We ran HSE06 on N on O's site next to a vacancy of Mg in MgO in Fm-3m (charge -2, spin 1/2, about C4v symmetry, nucleus: O with 6 Mg at 2.09 to 2.18 Å, 2.96 Å from the atom with the most spin, mean of 4 alike) and found that its a_iso(¹⁷O) is -5.13 MHz, its ¹⁷O anisotropic hfi parameter (A∥ − a)/2 is -2.68 MHz, its C_Q(¹⁷O) is -0.12 MHz, its N↑ − N↓ in the atom's Voronoi cell is 0.014 electrons, its PAW-sphere s spin population of the atom is 0.001 electrons and its local p-channel spin population (PAW-sphere projection) is 0.012 electrons.
We ran r2SCAN+rVV10 on a full inhibitor layer of (dimethylamino)trimethylsilane (bound by SiMe3(NMe2) + H* → SiC3H9* + C2H7N) on amorphous Si2N2O with 1.7 NH2, 3.4 OH and 3.4 NH per nm² (1.18 nm² cell, 2.5 molecules per nm²) (remark: one patch of a glass that a learned potential made; the slab has a lower form) and found that its widest pinhole diameter upon removal of the most weakly adsorbed molecule is 4.2 Å, its covered area fraction (van der Waals spheres) is 0.76, its maximum pinhole diameter is 2.6 Å and its mean thickness of the molecular layer, from the surface to each molecule's top atom is 3.4 Å.
We ran optB88-vdW on rev-vdW-DF2 geometries on an ordered monolayer of the phosphonic acid C8H19O3P (R-PO(OH)2 → RPO3* + H2, R = octyl) on (0001) face of bare ruthenium (molecular coverage 3.97 nm⁻², 1 per periodic cell) (remark: not checked against measurements) and found that its energy change per molecule on reaction of the gas with the uncoated surface (negative if energy is released) is -2.88 eV.
When a Ga atom (bonded to 4 O; 3.53 Å from the defect) at an O vacancy holding two H (charge 0; as two H on metals; the missing O was bonded to 1 In, 1 Ga and 2 Zn; nearest metals In at 1.9 Å, Zn at 2.4 Å, Zn at 2.4 Å, Ga at 2.7 Å and Zn at 3.4 Å) in a-In–Ga–Zn–O with cation ratio In:Ga:Zn = 1:1:2 is calculated with LAK on r2SCAN geometries (remark: such values missed their lab check; a learned potential made the glass; includes a lasting rearrangement of the glass), the NQCC C_Q for Ga-71 is 26.1 MHz.
We ran RPBE//rev-vdW-DF2 on the reaction N(CH3)2* → CH3NCH2* + H* on Si-terminated NbSi2(10-12) (remark: not checked against measurements) and found that its ΔE of reaction with adsorbates at infinite separation is 0.38 eV.
We ran ωB97X-D3(BJ) on gaseous TaCl5(thf)⁺ (doublet, cation of: pentachloro(tetrahydrofuran)tantalum) and found that its ZPVE is 3.467 eV.
We ran ωB97M-V//r2SCAN+rVV10 on WCl6 adsorbed on hydroxylated m-ZrO2(-111), 4.5 bridging OH nm⁻² (coverage 0.75 per nm², reacted: split into WCl5 (on O and Zr) and Cl (on Zr), 1 W-Cl bond opened) (remark: not checked against measurements; other products may be lower) and found that its adsorption energy of the reacted state relative to the gas-phase molecule (negative if exothermic) is -3.87 eV.
We ran PBE0-D3(BJ) on r2SCAN+rVV10 geometries on one Kr atom in sp²-bonded amorphous BN (bottleneck site of one supercell, within a ring formed by 8 B and 8 N atoms, centred 2.02 Å from the closest atom of the undistorted network, shortest contact Kr···B = 2.48 Å) (remark: not checked against measurements; the glass is a bond-switching model) and found that its overall permeation barrier along the optimal minimum-energy path (MEP) through the glass, referenced to the isolated gas species is 2.62 eV and its E_a for diffusion (highest transition state on the easiest route through the glass vs. the most stable site) is 2.31 eV.
We ran optB86b-vdW on r2SCAN geometries on the point defect Cu(Al) in TiAlN2 in I4_1/amd (alloy with ordered site occupancies) (remark: not checked against measurements) and found that its dissolution energy of Cu with elemental bulk Cu and Al as reference states is 3.14 eV.
When Zn substituting for In at an intrinsic stacking fault (ISF) on (111) in indium(III) arsenide (InAs) in F-43m (charge state -1) is calculated with r2SCAN (VASP) (remark: not checked against measurements; uncertain by about 0.005 eV from the potential step across the fault), the dopant segregation energy at the site closest to the fault plane, taken from the side of the polar fault with the lower dopant energy, negative values meaning segregation is favored is 0.045 eV and the minimum segregation energy over sites near the planar fault, for the side of the polar fault on which the defect has the lower energy, negative if bound to the fault is 0.022 eV.
We ran HSE06 on silicon dangling bond with two Si neighbors and one O neighbor, near the interface of an Al2O3/SiO2 bilayer on Si(001) (top interface SiO2/Si(001), no. 1, 0.6 Å on the Si side) (remark: one site in one model; this method failed its lab check) and found that its Fermi energy relative to the Si VBM at which charge states 0 and -1 are equally stable is 1.13 eV, its E_CBM(Si) − ε(0/-1) is -0.01 eV, its E_t − E_v (0/-1), a-SiO2 is 4.94 eV, its trap depth below the conduction band of amorphous SiO2, 0/-1 transition is 2.53 eV, its E_t − E_v (0/-1), a-Al2O3 is 4.55 eV and its trap depth below the conduction band of amorphous Al2O3, 0/-1 transition is 0.89 eV.
We ran r2SCAN on an O atom (bonded to 2 Ga and 2 Zn; to 2 Ga and 1 Zn without the defect; 3.03 Å from the defect) at interstitial H (charge -1; as H on metal; nearest metals Zn at 1.6 Å, Zn at 1.9 Å, Zn at 2.6 Å, Zn at 2.8 Å and Zn at 2.9 Å) in a-In–Ga–Zn–O with cation ratio In:Ga:Zn = 1:1:4 (remark: not checked against measurements; a learned potential made the glass; usually not the lowest form at this charge; includes a lasting rearrangement of the glass; without the cell's charged background, about 0.2 eV higher per unit of positive charge; with the core hole its sign may differ) and found that its initial-state contribution to the O 1s binding energy shift from the average over O atoms in the defect-free film is 0.27 eV and its O 1s BE shift (initial state only, same atom, defective minus pristine) is 0.27 eV.
We ran ωB97M-V//ωB97X-D3(BJ) on the gas-phase dissociative electron attachment e⁻ + SiCl(NH2) → SiCl⁻ + NH2 (remark: not checked against measurements) and found that its minimum energy thermochemically required for the reaction at 0 K is 3.46 eV.
We ran ωB97M-V//r2SCAN+rVV10 on XeF2 adsorbed on a clean amorphous InGaZnO4 surface (coverage 0.86 × 10¹⁴ cm⁻², molecular state) (remark: not checked against measurements; one small patch, and a learned potential made the glass; at best metastable, as a reacted form is lower in r2SCAN+rVV10) and found that its ΔE_ads (negative means binding) is -0.99 eV.
We ran PBEsol on H_i in an a-HfO2 stack with Ti3AlC(001) electrodes on both sides (4.0 angstrom beneath interface no. 1 within the electrode, 7.2×10¹³ per square centimetre) (remark: one site in one model; the oxide holds a little charge at the Fermi level; only its sign was checked against measurements) and found that its change in electron barrier height, ΔΦ_B,n (positive = higher EWF) is 0.02 eV.
When the reaction Si-O + HF → Si-F + H-O of one molecule with one Si-O bond in glassy SiO2 (at one 1.65 Å bond picked for a low product, with the attacked Si bonded to 4 O, and the leaving O to 2 Si at an angle of 157° to the bond, at the transition state) is calculated with r2SCAN+rVV10 (remark: a learned potential made the glass), the atoms-in-molecules (AIM) charge on the Si undergoing attack is 3.27 e, the Bader charge on the leaving O atom is -1.57 e, the Bader charge q of the F from the incoming molecule is -0.80 e and the AIM charge on the hydrogen atom being transferred is 0.70 e.